Computed values

amorphous In-Zn oxide (In:Zn = 2:1), O atom (bonded to 2 In and 1 Zn; 3.14 Å from the defect) at an O vacancy (charge +2; the missing O was bonded to 3 In; nearest metals In at 2.4 Å, In at 2.5 Å, Zn at 2.8 Å, In at 3.2 Å and In at 3.4 Å) by r2SCAN (remark: not checked against measurements; a learned potential made the glass; without the cell's charged background, about 0.2 eV higher per unit of positive charge; with the core hole its sign may differ) => initial-state contribution to the O 1s binding energy shift from the average over O atoms in the defect-free film 0.03 eV, O 1s BE shift (initial state only, same atom, defective minus pristine) 0.13 eV
amorphous indium gallium zinc oxide with an atomic ratio of In:Ga:Zn = 3:2:1, O atom (bonded to 4 In; 3.89 Å from the defect) at interstitial H (charge -1; as H on metal; nearest metals In at 1.8 Å, In at 1.9 Å, In at 2.7 Å, In at 3.0 Å and Zn at 3.2 Å) by r2SCAN (remark: not checked against measurements; a learned potential made the glass; usually not the lowest form at this charge; without the cell's charged background, about 0.2 eV higher per unit of positive charge; with the core hole its sign may differ) => initial-state contribution to the O 1s binding energy shift from the average over O atoms in the defect-free film -0.21 eV, O 1s BE shift (initial state only, same atom, defective minus pristine) -0.36 eV
amorphous In-Ga oxide (In:Ga = 1:5), O atom (bonded to 3 Ga; 3.73 Å from the defect) at an O vacancy with one H 2.2 Å away (charge -1; as H on metal; the missing O was bonded to 3 Ga; the metals nearest to the vacant site are Ga at 1.5 Å, Ga at 1.6 Å, Ga at 2.2 Å, In at 3.2 Å and Ga at 3.4 Å) by r2SCAN (remark: not checked against measurements; a learned potential made the glass; metals trap two of the electrons, and in HSE06 such forms are almost never as stable as charge +1; without the cell's charged background, about 0.2 eV higher per unit of positive charge; with the core hole its sign may differ) => initial-state contribution to the O 1s binding energy shift from the average over O atoms in the defect-free film -0.71 eV, O 1s BE shift (initial state only, same atom, defective minus pristine) -0.15 eV
amorphous oxide of Ga and Zn in the atomic ratio 1:2, O atom (bonded to 1 Ga and 2 Zn; to 1 Ga and 3 Zn without the defect; 1.98 Å from the defect) at interstitial H (charge -1; as a hydroxyl; nearest metals Zn at 2.5 Å, Ga at 2.5 Å, Zn at 2.6 Å, Zn at 2.7 Å and Zn at 3.0 Å) by r2SCAN (remark: not checked against measurements; a learned potential made the glass; metals trap two of the electrons, and in HSE06 such forms are almost never as stable as charge +1; includes a lasting rearrangement of the glass; without the cell's charged background, about 0.2 eV higher per unit of positive charge; with the core hole its sign may differ) => initial-state contribution to the O 1s binding energy shift from the average over O atoms in the defect-free film 0.09 eV, O 1s BE shift (initial state only, same atom, defective minus pristine) -0.05 eV
amorphous indium gallium zinc oxide with an atomic ratio of In:Ga:Zn = 1:1:2, O atom (bonded to 2 Ga and 1 Zn; 2.78 Å from the defect) at an O vacancy holding two H (charge 0; as two H on metals; the missing O was bonded to 1 Ga and 2 Zn; nearest metals Ga at 1.9 Å, Zn at 1.9 Å, Zn at 2.1 Å, Zn at 3.1 Å and Ga at 3.3 Å) by r2SCAN (remark: not checked against measurements; a learned potential made the glass; with the core hole its sign may differ) => initial-state contribution to the O 1s binding energy shift from the average over O atoms in the defect-free film 0.21 eV, O 1s BE shift (initial state only, same atom, defective minus pristine) 0.03 eV
amorphous indium gallium zinc oxide with an atomic ratio of In:Ga:Zn = 2:1:2, O atom (bonded to 2 In, 1 Ga and 1 Zn; to 1 In, 1 Ga and 1 Zn without the defect; 2.75 Å from the defect) at interstitial H (charge -1; as H on metal; nearest metals In at 1.8 Å, In at 2.0 Å, Zn at 2.4 Å, Zn at 2.7 Å and In at 3.2 Å) by r2SCAN (remark: not checked against measurements; a learned potential made the glass; usually not the lowest form at this charge; without the cell's charged background, about 0.2 eV higher per unit of positive charge; with the core hole its sign may differ) => initial-state contribution to the O 1s binding energy shift from the average over O atoms in the defect-free film -0.24 eV, O 1s BE shift (initial state only, same atom, defective minus pristine) 0.14 eV
amorphous indium gallium zinc oxide with an atomic ratio of In:Ga:Zn = 1:2:1, O atom (bonded to 2 In and 1 Ga; 3.02 Å from the defect) at interstitial H (charge -1; as H on metal; nearest metals Ga at 1.7 Å, In at 2.1 Å, Zn at 3.5 Å, Ga at 3.6 Å and Ga at 3.8 Å) by r2SCAN (remark: not checked against measurements; a learned potential made the glass; usually not the lowest form at this charge; includes a lasting rearrangement of the glass; without the cell's charged background, about 0.2 eV higher per unit of positive charge; with the core hole its sign may differ) => initial-state contribution to the O 1s binding energy shift from the average over O atoms in the defect-free film -0.40 eV, O 1s BE shift (initial state only, same atom, defective minus pristine) 0.21 eV
amorphous indium gallium zinc oxide with an atomic ratio of In:Ga:Zn = 2:3:1, O atom (bonded to 2 Ga; 3.94 Å from the defect) at interstitial H (charge -1; as a hydroxyl; nearest metals Ga at 2.3 Å, Zn at 2.5 Å, Zn at 2.8 Å, Ga at 2.9 Å and In at 2.9 Å) by r2SCAN (remark: not checked against measurements; a learned potential made the glass; it may ionize in a larger cell; metals trap two of the electrons, and in HSE06 such forms are almost never as stable as charge +1; without the cell's charged background, about 0.2 eV higher per unit of positive charge; with the core hole its sign may differ) => initial-state contribution to the O 1s binding energy shift from the average over O atoms in the defect-free film -0.81 eV, O 1s BE shift (initial state only, same atom, defective minus pristine) 0.00 eV
amorphous indium gallium zinc oxide with an atomic ratio of In:Ga:Zn = 5:1:6, O atom (bonded to 2 In and 2 Zn; 3.69 Å from the defect) at an O vacancy holding two H (charge 0; as one H on metal and a hydroxyl; the missing O was bonded to 2 In and 1 Ga; nearest metals Ga at 1.9 Å, In at 2.3 Å, In at 2.5 Å, Zn at 3.2 Å and Zn at 3.8 Å) by r2SCAN (remark: not checked against measurements; a learned potential made the glass; it may ionize in a larger cell; with the core hole its sign may differ) => initial-state contribution to the O 1s binding energy shift from the average over O atoms in the defect-free film -0.02 eV, O 1s BE shift (initial state only, same atom, defective minus pristine) 0.10 eV
amorphous oxide of In and Zn in the atomic ratio 1:2, O atom (bonded to 4 Zn; 2.00 Å from the defect) at interstitial H (charge -1; as a hydroxyl; nearest metals Zn at 2.2 Å, In at 2.5 Å, Zn at 2.5 Å, Zn at 2.6 Å and Zn at 2.7 Å) by r2SCAN (remark: not checked against measurements; a learned potential made the glass; it may ionize in a larger cell; metals trap two of the electrons, and in HSE06 such forms are almost never as stable as charge +1; includes a lasting rearrangement of the glass; without the cell's charged background, about 0.2 eV higher per unit of positive charge; with the core hole its sign may differ) => initial-state contribution to the O 1s binding energy shift from the average over O atoms in the defect-free film -0.17 eV, O 1s BE shift (initial state only, same atom, defective minus pristine) 0.01 eV
amorphous oxide of Ga and Zn in the atomic ratio 1:1, O atom (bonded to 2 Ga and 1 Zn; 3.21 Å from the defect) at an O vacancy (charge +2; the missing O was bonded to 2 Ga and 1 Zn; nearest metals Ga at 1.8 Å, Zn at 2.5 Å, Ga at 2.6 Å, Ga at 2.7 Å and Ga at 3.4 Å) by r2SCAN (remark: not checked against measurements; a learned potential made the glass; includes a lasting rearrangement of the glass; without the cell's charged background, about 0.2 eV higher per unit of positive charge; with the core hole its sign may differ) => initial-state contribution to the O 1s binding energy shift from the average over O atoms in the defect-free film 0.21 eV, O 1s BE shift (initial state only, same atom, defective minus pristine) 0.08 eV
amorphous InGaZnO4 of low density (5.24 g/cm³), O atom (bonded to 1 Ga and 2 Zn; 3.03 Å from the defect) at an O vacancy holding two H (charge 0; as two H on metals; the missing O was bonded to 1 In, 1 Ga and 1 Zn; nearest metals Ga at 1.7 Å, Zn at 2.0 Å, In at 2.6 Å, Zn at 3.0 Å and In at 3.6 Å) by r2SCAN (remark: not checked against measurements; a learned potential made the glass; includes a lasting rearrangement of the glass; with the core hole its sign may differ) => initial-state contribution to the O 1s binding energy shift from the average over O atoms in the defect-free film -0.22 eV, O 1s BE shift (initial state only, same atom, defective minus pristine) -0.34 eV
amorphous oxide of In and Ga in the atomic ratio 2:1, O atom (bonded to 2 In and 2 Ga; to 3 In and 2 Ga without the defect; 2.85 Å from the defect) at interstitial H (charge -1; as a hydroxyl; nearest metals Ga at 2.6 Å, In at 2.7 Å, In at 2.7 Å, In at 2.8 Å and Ga at 3.0 Å) by r2SCAN (remark: not checked against measurements; a learned potential made the glass; it may ionize in a larger cell; metals trap two of the electrons, and in HSE06 such forms are almost never as stable as charge +1; without the cell's charged background, about 0.2 eV higher per unit of positive charge; with the core hole its sign may differ) => initial-state contribution to the O 1s binding energy shift from the average over O atoms in the defect-free film 0.03 eV, O 1s BE shift (initial state only, same atom, defective minus pristine) -0.10 eV
amorphous indium gallium zinc oxide with an atomic ratio of In:Ga:Zn = 2:1:1, O atom (bonded to 3 In; 2.65 Å from the defect) at an O vacancy holding one H (charge -1; as H on metal; the missing O was bonded to 1 In, 2 Ga and 1 Zn; nearest metals Ga at 1.6 Å, Ga at 1.6 Å, Zn at 2.1 Å, In at 2.1 Å and In at 3.7 Å) by r2SCAN (remark: not checked against measurements; a learned potential made the glass; it may ionize in a larger cell; metals trap two of the electrons, and in HSE06 such forms are almost never as stable as charge +1; without the cell's charged background, about 0.2 eV higher per unit of positive charge; with the core hole its sign may differ) => initial-state contribution to the O 1s binding energy shift from the average over O atoms in the defect-free film -0.23 eV, O 1s BE shift (initial state only, same atom, defective minus pristine) -0.13 eV
amorphous indium gallium zinc oxide with an atomic ratio of In:Ga:Zn = 2:2:1, O atom (bonded to 1 In and 2 Ga; 2.73 Å from the defect) at interstitial H (charge -1; as a hydroxyl; nearest metals In at 2.6 Å, Ga at 2.7 Å, In at 2.8 Å, Ga at 2.8 Å and In at 2.8 Å) by r2SCAN (remark: not checked against measurements; a learned potential made the glass; metals trap two of the electrons, and in HSE06 such forms are almost never as stable as charge +1; includes a lasting rearrangement of the glass; without the cell's charged background, about 0.2 eV higher per unit of positive charge; with the core hole its sign may differ) => initial-state contribution to the O 1s binding energy shift from the average over O atoms in the defect-free film 0.14 eV, O 1s BE shift (initial state only, same atom, defective minus pristine) -0.10 eV
amorphous oxide of In and Ga in the atomic ratio 3:1, O atom (bonded to 4 In; 2.52 Å from the defect) at interstitial H (charge -1; as H on metal; nearest metals In at 1.9 Å, In at 2.0 Å, Ga at 2.7 Å, In at 3.2 Å and In at 3.2 Å) by r2SCAN (remark: not checked against measurements; a learned potential made the glass; usually not the lowest form at this charge; includes a lasting rearrangement of the glass; without the cell's charged background, about 0.2 eV higher per unit of positive charge; with the core hole its sign may differ) => initial-state contribution to the O 1s binding energy shift from the average over O atoms in the defect-free film -0.37 eV, O 1s BE shift (initial state only, same atom, defective minus pristine) -0.04 eV
amorphous indium gallium zinc oxide with an atomic ratio of In:Ga:Zn = 1:1:4, O atom (neighbours Zn at 1.89 Å (which has 4 O), Zn at 1.94 Å (4 O), Zn at 1.95 Å (4 O)), undefected host, quenched structure no. 6 by r2SCAN (remark: not checked against measurements; a learned potential made the glass) => initial-state contribution to the O 1s binding energy shift from the average over O atoms in the defect-free film -0.46 eV
amorphous In-Ga-Zn oxide (In:Ga:Zn = 3:1:1), O atom (bonded to 4 In; 2.90 Å from the defect) at an O vacancy (charge +2; the missing O was bonded to 2 In and 1 Ga; nearest metals Ga at 2.1 Å, In at 2.2 Å, In at 2.3 Å, In at 3.1 Å and Zn at 3.4 Å) by r2SCAN (remark: not checked against measurements; a learned potential made the glass; without the cell's charged background, about 0.2 eV higher per unit of positive charge; with the core hole its sign may differ) => initial-state contribution to the O 1s binding energy shift from the average over O atoms in the defect-free film 0.42 eV, O 1s BE shift (initial state only, same atom, defective minus pristine) 0.14 eV
amorphous indium gallium zinc oxide with an atomic ratio of In:Ga:Zn = 4:1:1, O atom (bonded to 4 In; 3.89 Å from the defect) at an O vacancy (charge +2; the missing O was bonded to 3 In; nearest metals In at 2.3 Å, In at 2.4 Å, In at 2.8 Å, In at 3.6 Å and In at 3.6 Å) by r2SCAN (remark: not checked against measurements; a learned potential made the glass; includes a lasting rearrangement of the glass; without the cell's charged background, about 0.2 eV higher per unit of positive charge; with the core hole its sign may differ) => initial-state contribution to the O 1s binding energy shift from the average over O atoms in the defect-free film -0.30 eV, O 1s BE shift (initial state only, same atom, defective minus pristine) 0.49 eV
amorphous oxide of In and Zn in the atomic ratio 1:1, O atom (bonded to 1 In and 3 Zn; 2.84 Å from the defect) at interstitial H (charge -1; as a hydroxyl; nearest metals Zn at 2.5 Å, Zn at 2.6 Å, Zn at 2.7 Å, In at 2.9 Å and Zn at 3.2 Å) by r2SCAN (remark: not checked against measurements; a learned potential made the glass; it may ionize in a larger cell; metals trap two of the electrons, and in HSE06 such forms are almost never as stable as charge +1; without the cell's charged background, about 0.2 eV higher per unit of positive charge; with the core hole its sign may differ) => initial-state contribution to the O 1s binding energy shift from the average over O atoms in the defect-free film -0.02 eV, O 1s BE shift (initial state only, same atom, defective minus pristine) -0.28 eV
amorphous In-Zn oxide (In:Zn = 1:3), O atom (bonded to 4 Zn; 3.96 Å from the defect) at an O vacancy (charge 0; the missing O was bonded to 4 Zn; nearest metals Zn at 1.2 Å, Zn at 1.5 Å, Zn at 2.6 Å, Zn at 3.0 Å and Zn at 3.0 Å) by r2SCAN (remark: not checked against measurements; a learned potential made the glass; it may ionize in a larger cell; includes a lasting rearrangement of the glass; with the core hole its sign may differ) => initial-state contribution to the O 1s binding energy shift from the average over O atoms in the defect-free film 0.17 eV, O 1s BE shift (initial state only, same atom, defective minus pristine) 0.19 eV
amorphous In-Zn oxide (In:Zn = 5:1), O atom (bonded to 4 In; 3.00 Å from the defect) at interstitial H (charge -1; as H on metal; nearest metals In at 1.9 Å, In at 1.9 Å, In at 3.1 Å, In at 3.3 Å and Zn at 3.4 Å) by r2SCAN (remark: not checked against measurements; a learned potential made the glass; usually not the lowest form at this charge; without the cell's charged background, about 0.2 eV higher per unit of positive charge; with the core hole its sign may differ) => initial-state contribution to the O 1s binding energy shift from the average over O atoms in the defect-free film -0.41 eV, O 1s BE shift (initial state only, same atom, defective minus pristine) -0.17 eV
amorphous In2O3, O atom (bonded to 4 In; 3.75 Å from the defect) at interstitial H (charge -1; as H on metal; nearest metals In at 1.9 Å, In at 2.0 Å, In at 2.9 Å, In at 3.3 Å and In at 3.4 Å) by r2SCAN (remark: not checked against measurements; a learned potential made the glass; the structure isn't a minimum in HSE06; usually not the lowest form at this charge; without the cell's charged background, about 0.2 eV higher per unit of positive charge; with the core hole its sign may differ) => initial-state contribution to the O 1s binding energy shift from the average over O atoms in the defect-free film -0.34 eV, O 1s BE shift (initial state only, same atom, defective minus pristine) -0.19 eV
amorphous indium gallium zinc oxide with an atomic ratio of In:Ga:Zn = 2:1:3, O atom (bonded to 2 In, 1 Ga and 1 Zn; to 1 In, 1 Ga and 1 Zn without the defect; 2.62 Å from the defect) at interstitial H (charge -1; as H on metal; nearest metals Zn at 1.9 Å, In at 1.9 Å, Zn at 2.1 Å, Zn at 2.2 Å and In at 3.4 Å) by r2SCAN (remark: not checked against measurements; a learned potential made the glass; usually not the lowest form at this charge; includes a lasting rearrangement of the glass; without the cell's charged background, about 0.2 eV higher per unit of positive charge; with the core hole its sign may differ) => initial-state contribution to the O 1s binding energy shift from the average over O atoms in the defect-free film -0.17 eV, O 1s BE shift (initial state only, same atom, defective minus pristine) -0.24 eV
amorphous oxide of In and Ga in the atomic ratio 1:1, O atom (bonded to 2 In and 1 Ga; 2.83 Å from the defect) at an O vacancy holding two H (charge 0; as two H on metals; the missing O was bonded to 3 Ga; nearest metals Ga at 1.6 Å, Ga at 2.1 Å, Ga at 2.4 Å, In at 3.3 Å and Ga at 3.4 Å) by r2SCAN (remark: not checked against measurements; a learned potential made the glass; includes a lasting rearrangement of the glass; with the core hole its sign may differ) => initial-state contribution to the O 1s binding energy shift from the average over O atoms in the defect-free film -0.13 eV, O 1s BE shift (initial state only, same atom, defective minus pristine) -0.13 eV
amorphous oxide of Ga and Zn in the atomic ratio 2:1, O atom (bonded to 3 Ga; 3.00 Å from the defect) at an O vacancy (charge 0; the missing O was bonded to 2 Ga and 1 Zn; nearest metals Ga at 1.2 Å, Ga at 1.5 Å, Zn at 2.7 Å, Ga at 3.5 Å and Zn at 3.6 Å) by r2SCAN (remark: not checked against measurements; a learned potential made the glass; includes a lasting rearrangement of the glass; with the core hole its sign may differ) => initial-state contribution to the O 1s binding energy shift from the average over O atoms in the defect-free film 0.21 eV, O 1s BE shift (initial state only, same atom, defective minus pristine) 0.13 eV
amorphous oxide of Ga and Zn in the atomic ratio 5:1, O atom (of a hydroxyl; neighbours Ga at 1.87 Å (which has 5 O), Ga at 1.94 Å (5 O); H at 0.994 Å; 0.99 Å from the defect) at interstitial H (charge +1; as a hydroxyl; nearest metals Ga at 2.4 Å, Ga at 2.4 Å, Ga at 2.6 Å, Zn at 2.7 Å and Zn at 3.1 Å) by r2SCAN (remark: not checked against measurements; a learned potential made the glass; without the cell's charged background, about 0.2 eV higher per unit of positive charge; with the core hole its sign may differ) => initial-state contribution to the O 1s binding energy shift from the average over O atoms in the defect-free film 0.52 eV, O 1s BE shift (initial state only, same atom, defective minus pristine) 0.79 eV
amorphous oxide of Ga and Zn in the atomic ratio 1:5, O atom (neighbours Ga at 1.91 Å (which has 4 O), Zn at 1.96 Å (4 O), Zn at 1.98 Å (3 O), Zn at 1.98 Å (3 O); 2.64 Å from the defect) at an O vacancy holding one H (charge +1; as H on metal; the missing O was bonded to 5 Zn; nearest metals Zn at 2.1 Å, Zn at 2.1 Å, Zn at 2.4 Å, Zn at 2.4 Å and Zn at 2.8 Å) by r2SCAN (remark: not checked against measurements; a learned potential made the glass; without the cell's charged background, about 0.2 eV higher per unit of positive charge; with the core hole its sign may differ) => initial-state contribution to the O 1s binding energy shift from the average over O atoms in the defect-free film 0.69 eV, O 1s BE shift (initial state only, same atom, defective minus pristine) 0.52 eV
amorphous indium gallium zinc oxide with an atomic ratio of In:Ga:Zn = 10:1:1, O atom (bonded to 4 In; 2.47 Å from the defect) at interstitial H (charge +1; as a hydroxyl; nearest metals In at 2.5 Å, In at 2.6 Å, In at 2.6 Å, In at 2.8 Å and In at 3.1 Å) by r2SCAN (remark: not checked against measurements; a learned potential made the glass; includes a lasting rearrangement of the glass; without the cell's charged background, about 0.2 eV higher per unit of positive charge; with the core hole its sign may differ) => initial-state contribution to the O 1s binding energy shift from the average over O atoms in the defect-free film -0.21 eV, O 1s BE shift (initial state only, same atom, defective minus pristine) -0.19 eV
amorphous oxide of In and Zn in the atomic ratio 1:5, O atom (bonded to 2 In and 2 Zn; 3.07 Å from the defect) at an O vacancy holding one H (charge -1; as H on metal; the missing O was bonded to 1 In and 3 Zn; nearest metals Zn at 1.8 Å, Zn at 2.0 Å, Zn at 2.2 Å, In at 2.7 Å and Zn at 3.0 Å) by r2SCAN (remark: not checked against measurements; a learned potential made the glass; it may ionize in a larger cell; metals trap two of the electrons, and in HSE06 such forms are almost never as stable as charge +1; includes a lasting rearrangement of the glass; without the cell's charged background, about 0.2 eV higher per unit of positive charge; with the core hole its sign may differ) => initial-state contribution to the O 1s binding energy shift from the average over O atoms in the defect-free film 0.38 eV, O 1s BE shift (initial state only, same atom, defective minus pristine) 0.16 eV
amorphous indium gallium zinc oxide with an atomic ratio of In:Ga:Zn = 1:4:1, O atom (bonded to 3 Ga; 3.62 Å from the defect) at interstitial H (charge +1; as a hydroxyl; nearest metals Ga at 2.3 Å, Ga at 2.4 Å, Ga at 2.7 Å, Ga at 3.0 Å and Ga at 3.0 Å) by r2SCAN (remark: not checked against measurements; a learned potential made the glass; without the cell's charged background, about 0.2 eV higher per unit of positive charge; with the core hole its sign may differ) => initial-state contribution to the O 1s binding energy shift from the average over O atoms in the defect-free film 0.53 eV, O 1s BE shift (initial state only, same atom, defective minus pristine) -0.11 eV
amorphous oxide of In and Ga in the atomic ratio 1:2, O atom (bonded to 1 In and 2 Ga; 3.90 Å from the defect) at interstitial H (charge -1; as a hydroxyl; nearest metals Ga at 2.4 Å, In at 2.7 Å, Ga at 2.8 Å, Ga at 3.1 Å and Ga at 3.2 Å) by r2SCAN (remark: not checked against measurements; a learned potential made the glass; metals trap two of the electrons, and in HSE06 such forms are almost never as stable as charge +1; includes a lasting rearrangement of the glass; without the cell's charged background, about 0.2 eV higher per unit of positive charge; with the core hole its sign may differ) => initial-state contribution to the O 1s binding energy shift from the average over O atoms in the defect-free film 0.02 eV, O 1s BE shift (initial state only, same atom, defective minus pristine) -0.01 eV